Task: estimate the r²SCAN+rVV10 result for the etch step (*O)SiF3 + HF(g) + H2O(g) → *OH + H2O(g) + SiF4(g) (HF breaking the last Si-O back bond, with H2O as the proton's relay) on α-cristobalite SiO2(101) with 4.9 single silanols per nm² (1.63 nm² cell) (remark: the saddle covers only a later part of the step; the saddle covers only part of the step; charges from the smooth valence density).
Answer: transition-state Bader charge q of the reacting silicon atom 3.29 e and transition-state Bader charge q of the reacting fluorine atom -0.84 e